First-principles data

1. Ra$_{2}$CsSbBr$_{2}$ (P$\bar{3}$m1): r²SCAN+rVV10 net magnetic moment 0.00 μB per atom